Calculated properties

Task: estimate the r²SCAN+rVV10 result for the reaction OH* + APTES → C9H22NO3Si* + H2O (APTES = (3-aminopropyl)triethoxysilane) on methylated amorphous SiO2 as a model for SiOCH, with 2.8 Si–CH3 nm⁻² and 1.4 OH nm⁻² (1.45 nm² periodic slab model) (remark: not checked against measurements; one patch of a glass that a learned potential made; the slab may have a lower form).
Answer: ΔE, separated reactants → adsorbed products -0.53 eV, overall energy change of reaction from isolated reactants to isolated products -0.10 eV and gaseous product desorption energy 0.43 eV

Q: What does HSE06+rVV10 on r²SCAN+rVV10 geometries give for single Nb atom on unsupported 1H-phase WSe2 monolayer with one W atom removed (remark: not checked against measurements; a trap on the path costs more to leave; from below, a trap on the path costs more to leave; leaving the opening costs more; this method shows no barrier at that structure)?
A: The through-sheet diffusion barrier from above, starting at the landing site is -0.04 eV and the permeation barrier through the sheet from the lower side, relative to the adsorption site where the atom lands is -0.04 eV.

Q: What does RPBE give for the Σ27 (552)[1-10] symmetric tilt grain boundary in CsCl-type RhAl (remark: not checked against measurements)?
A: The σ_GB (grain boundary energy) is 1.436 J m⁻².

Q: What does r²SCAN+rVV10 give for monoclinic (P21/c) HfO2 with Al on 12.5% of the cation sites and compensating vacancies on 3.12% of the O sites, with the dopants clustered on neighbouring sites (supercell of Hf28Al4O62, σ_ij = 0 for all components) (remark: not checked against measurements)?
A: The theoretical band gap E_g (counting any defect levels) is 4.26 eV.

Q: What does ωB97M-V//ωB97X-D3(BJ) give for the gas-phase dissociative electron attachment e⁻ + Zr(MeCp)2(OMe) → Zr(MeCp)(OMe) + MeCp⁻ (remark: not checked against measurements)?
A: The thermodynamic threshold energy at 0 K is 2.90 eV.

Task: estimate the scalar-relativistic LDA result for a single gas-phase pair of neutral C and Tc atoms (collision: head-on, energy: CM frame, electronic state: lowest found) (remark: not checked against measurements).
Answer: internuclear separation at closest approach for E = 1000 eV 0.4006 Å and internuclear separation at closest approach for E = 3000 eV 0.2578 Å

Task: estimate the a collision-limit estimate on PBE0-D3(BJ) result for the gas-phase reaction Bi(OH)3 → Bi(OH)2 + OH (remark: not checked against measurements).
Answer: log10 of the upper-bound first-order rate constant (s⁻¹) in the high-pressure limit at 200 °C -17.1, log10 of the upper-bound first-order rate constant (s⁻¹) in the high-pressure limit at 300 °C -10.9 and log10 of the upper-bound first-order rate constant (s⁻¹) in the high-pressure limit at 400 °C -6.6

Task: estimate the r²SCAN-D4//ωB97X-D3(BJ) result for gaseous RhCp(CNMe) (name: (cyclopentadienyl)(methyl isocyanide)rhodium) (remark: not checked against measurements; a ground state's spin is unsure).
Answer: IP_vert 6.16 eV, adiabatic ionization energy 5.94 eV, vertical first electron affinity 0.55 eV and adiabatic electron affinity 1.31 eV

Q: What does HSE06 on r²SCAN geometries give for the O atom (of those within 4 Å) whose 1s level changes most at an O vacancy (charge +2) in amorphous-phase In2O3 (remark: such values missed their lab check; a learned potential made the glass; some sites aren't minima in HSE06; some sites include a lasting rearrangement of the glass)?
A: The average absolute ¹⁷O quadrupole coupling constant C_Q for 16 sites is 3.55 MHz, the min abs(C_Q) of ¹⁷O over 16 sites is 1.52 MHz, the highest absolute value of C_Q(¹⁷O) across 16 sites is 6.50 MHz, the 1σ scatter of absolute ¹⁷O C_Q values over 16 sites is 1.56 MHz, the size of the quadrupole coupling C_Q of ¹⁷O (mean over the 9 sites where it's bonded to 3 In) is 4.55 MHz and the size of the quadrupole coupling C_Q of ¹⁷O (mean over the 7 sites where it's bonded to 4 In) is 2.27 MHz.

Q: What does PBE0-D3(BJ) on r²SCAN+rVV10 geometries give for the reaction P=O + NH3 → P(NH2)-OH of one molecule with one P=O bond in phosphosilicate glass (P/Si molar ratio 0.125, simulated as Si32P4O74) (at one typical double bond, 1.46 Å long, between O bonded to 1 P in all and the attacked P, whose O ligands lie at 1.46, 1.55, 1.57 and 1.57 Å) (remark: the glass is a bond-switching model)?
A: The theoretical zone-centre energy gap of the cell prior to the molecule's arrival is 7.85 eV, the theoretical Γ-point band gap of the supercell in the pre-reaction complex is 7.72 eV, the theoretical E_g (Γ point, TS) is 6.89 eV and the theoretical zone-centre energy gap of the cell at the product geometry is 7.63 eV.

Task: estimate the optB88-vdW//r²SCAN+rVV10 result for the reaction Hacac → acac* + H* (by O-H scission; Hacac = acetylacetone (enol)) on OH-terminated disordered RuO2 layer on Ru(0001) at 3.8 OH/nm², modelling native ruthenium oxide (1.57 nm² periodic slab model) (remark: not checked against measurements; its electronic state is in doubt; one patch of a glass that a learned potential made).
Answer: ΔE, separated reactants → adsorbed products -1.17 eV

Task: estimate the r²SCAN + harmonic transition-state theory result for a first-layer C_Si antisite with one dangling bond and three C nearest neighbors close to the SiO2 interface on the polar surfaces of 4H-SiC (model 4) (0.9 Å into the 4H-SiC from interface 1, the Si face, (0001), of 4H-SiC against SiO2, total charge -1, reaction: C-H + H in a bond of the channel → bare C + H2) (remark: one path at one site in one model; the bonds that change differ from those named; only H's modes are counted; no tunnelling; the same calculation in HSE06 missed its lab check).
Answer: factor by which the forward reaction is faster with hydrogen than with deuterium at 125 °C 5.0, factor by which the forward reaction is faster with hydrogen than with deuterium at 400 °C 2.5, factor by which the reverse reaction is faster with hydrogen than with deuterium at 125 °C 2.1 and factor by which the reverse reaction is faster with hydrogen than with deuterium at 400 °C 2.0

Q: What does DFT-HSE06 give for wurtzite Al0.67Sc0.33N with 2.08% Zn and 2.08% Hf on the cation sublattice (relaxed lattice parameters and positions (zero stress), one Al30Sc16HfZnN48 SQS, no configurational averaging) (remark: this method missed its lab check)?
A: The theoretical band gap E_g (counting any defect levels) is 4.42 eV.

Task: estimate the HSE06 on r²SCAN+rVV10 geometries result for an unsupported 2-cation-layer (001) slab cleaved from ferroelectric o-HfO2 (Pca21) (polar c axis, 2 H2O adsorbed on each surface per 26 Å² cell, surfaces labeled by the as-cut polarization) (remark: not checked against measurements).
Answer: bulk energy of the parent phase with respect to monoclinic P21/c bulk 72.4 meV per cation

Q: What does r²SCAN+rVV10 give for monoclinic (P21/c) ZrO2 with Y on 3.12% of the cation sites and Nb on 3.12% of the cation sites (stress-free, one quasi-random Zr30YNbO64 cell)?
A: The β angle is 99.1 degrees and the unit-cell volume per cation site is 35.06 Å³.

Q: What does HSE06 on r²SCAN+rVV10 geometries give for the 180° ferroelectric domain wall parallel to (010) in the polar orthorhombic (Pca2_1) phase of Hf0.5Zr0.5O2 (with the tetragonal pattern kept and the polar layers shifted by half a cell, cations ordered in planes that alternate along c, at -2% biaxial strain across the polar axis) (remark: not checked against measurements)?
A: The domain wall energy is 337.8 mJ/m² and the rigid-wall hopping barrier for one step, O staying in its cation tetrahedron is 74.9 mJ/m².

Q: What does r²SCAN + Boltzmann transport give for L12 Al3Li(111) with a flat, clean surface (1×1 surface unit cell) (remark: this method missed its lab check on pure metals)?
A: The surface diffuseness 1 − p (0 = fully specular) is 0.688, the excess resistivity × film thickness per surface, thick-film limit is 9.96 μΩ cm nm, the diffuse scattering fraction 1 - p before relaxation (0 for specular scattering) is 0.684 and the surface-scattering contribution to the resistivity–thickness product per surface, thick-film limit, for fully diffuse scattering (p = 0) is 14.48 μΩ cm nm.

Task: estimate the optB88-vdW//rev-vdW-DF2 result for I transfer from Al(N(CH3)2)2I* to the Al/Sc-terminated Al3Sc(111) surface to give Al(N(CH3)2)2* and I* (remark: the same calculation in rev-vdW-DF2 missed its lab check; no saddle, as the path falls straight to the products).
Answer: barrier along the proposed path, relative to the adsorbed reactant 0.06 eV and E_a,app along the proposed path (gas-phase reactant as reference) -2.23 eV

Q: What does DFT-r2SCAN give for an O atom (of a hydroxyl; neighbours Zn at 1.94 Å (which has 4 O), In at 2.15 Å (5 O), In at 2.30 Å (5 O); H at 1.016 Å; 1.02 Å from the defect) at interstitial H (charge +1; as a hydroxyl; nearest metals In at 2.5 Å, Ga at 2.5 Å, Zn at 2.5 Å, In at 2.5 Å and In at 3.0 Å) in amorphous InGaZnO4 (remark: not checked against measurements; a learned potential made the glass; without the cell's charged background, about 0.2 eV higher per unit of positive charge; with the core hole its sign may differ)?
A: The initial-state oxygen 1s core-electron binding energy minus its mean value in the film without defects is 0.92 eV and the O 1s binding energy shift in the initial-state approximation, relative to the same atom without the defect is 1.70 eV.

Q: What does r²SCAN on HSE06 geometries give for P(i) in InP (charge 0, spin 1/2, about Cs symmetry, nucleus: In with 4 P at 2.52 to 2.57 Å, 4.12 Å from the atom with the most spin) (remark: the isotropic part lacks core polarization; in a test radical the isotropic part was over 25% off the all-electron value)?
A: The isotropic hyperfine coupling constant a_iso for ¹¹⁵In is -42.9 MHz and the b(¹¹⁵In) (A∥ = a + 2b) is -2.10 MHz.

Q: What does PBE0-D3(BJ) give for the gas-phase reaction TiCp(NMe2)3 → Ti(NMe2)3 + Cp (remark: not checked against measurements)?
A: The ΔH_diss(298 K) of the bond is 323.5 kJ/mol and the entropy of reaction, ΔS_rxn (T = 298 K, P = 1 bar) is 217 J/(mol K).

Q: What does binary-encounter-Bethe (BEB) theory on Hartree-Fock orbitals with an ωB97M-V threshold give for gaseous CHFI2 (name: fluorodiiodomethane) (remark: not checked against measurements)?
A: The rate coefficient for ionization by electron impact (Maxwell–Boltzmann distribution, k_BT_e = 2 eV) is 5.6e-16 m³/s, the rate coefficient for ionization by electron impact (Maxwell–Boltzmann distribution, k_BT_e = 3 eV) is 4.1e-15 m³/s, the rate coefficient for ionization by electron impact (Maxwell–Boltzmann distribution, k_BT_e = 5 eV) is 2.4e-14 m³/s and the rate coefficient for ionization by electron impact (Maxwell–Boltzmann distribution, k_BT_e = 10 eV) is 1.1e-13 m³/s.

Q: What does HSE06-D3(BJ)//r²SCAN+rVV10 give for the reaction H(g) + Cl* → HCl(g) (abstraction by a radical) at a surface Si atom on Cl-covered Si(111) (1.15 nm² cell) (remark: r2SCAN+rVV10 missed its lab check on barriers)?
A: The activation energy with respect to the adsorbed reactant is 0.35 eV, the apparent barrier referenced to separated reactants is 0.33 eV, the E_b,rev referenced to the adsorbed products is 0.98 eV and the overall energy barrier including desorption (largest rise from any state to a later one) is 0.35 eV.

Q: What does r²SCAN+rVV10 give for a free-standing (0001) film of 3 cation layers cut from wurtzite (P63mc) GaN (bare, faces named by its polarization as cut) (remark: not checked against measurements; the film left that phase as it relaxed, and what it became depends on the search)?
A: The layer-averaged cation Bader charge (cation layer 1, numbered from the positive face of the polarisation) is 1.63 e, the layer-averaged cation Bader charge (cation layer 2, numbered from the positive face of the polarisation) is 1.67 e and the layer-averaged cation Bader charge (cation layer 3, numbered from the positive face of the polarisation) is 1.63 e.